r2SCAN run on tetragonal RhPt2Zn4 (I4/mmm) finished: formation energy per atom = -0.5 eV per atom
r2SCAN run on orthorhombic Y2Ga6As7N (Amm2) finished: cell volume per atom = 22 Å3/atom
HSE06 run on monoclinic MgSnZn2O4 (Cm), Au incorporated on the Zn sublattice (site 2 of 2), 1 in every 8 substituted finished: computed largest energy gap near the Fermi level = 0.558 eV, computed E_LUMO − E_HOMO = 0.000 eV
r2SCAN run on trigonal Mg3Cd3Se4Te2 (P3m1), P incorporated on the Se sublattice (site 1 of 4), 1 in every 16 substituted (remark: doubtful: the moment doesn't fit the electron count, so bands are partly filled on this k-mesh) finished: M_tot per cell = 0.555 μB, max. atomic spin moment ms = 0.066 μB
PBEsol run on WMnFeAl (F-43m), (110) surface, 6.2 Å film finished: electronic DOS in a window of about ±0.2 eV centered on the Fermi energy = 0.943 states/eV per atom, spin polarization around the Fermi energy = -15.88 %, max. atomic spin moment ms = 2.316 μB
r2SCAN run on tetragonal Fe5Si (P4/mmm), Pb incorporated on the Si sublattice, 1 in every 4 substituted finished: electronic DOS in a window of about ±0.4 eV centered on the Fermi energy = 0.684 states/eV per atom, spin polarization around the Fermi energy = -47.78 %, M_tot per cell = 47.22 μB, max. atomic spin moment ms = 2.697 μB
HSE06 run on La3FeC3 (Cmcm), (001) surface, 5.4 Å film finished: computed bandgap energy = 0.0 eV
HSE06 run on hexagonal CsRbY2Se4 (P-6m2), (11-20) slab, slab thickness = 6.3 Å finished: computed bandgap energy = 2.5 eV
r2SCAN run on orthorhombic Hf3Co2PtGe3 (Amm2) (remark: doubtful: the cell and its end members may not have kept one structure) finished: E_mix (ref. HfPtGe and HfCoGe, both P-62m) = 18.30 meV per atom
r2SCAN+SOC run on CaZnPtGe2 (I-4m2), (100) surface, 8.3 Å film finished: electron work function = 4.0 eV
mBEEF run on tetragonal Ba2AuTe2F2 (P-4m2), neutral F vacancy (site 1 of 2), 28-atom cell, μi = μi(pure element) (remark: doubtful: it includes the strain energy of another functional's geometry) finished: defect formation energy = 4.8 eV
HSEsol run on monoclinic Y8FeGa2 (C2/m), (110) slab, slab thickness = 9.5 Å finished: electron work function = 3.1 eV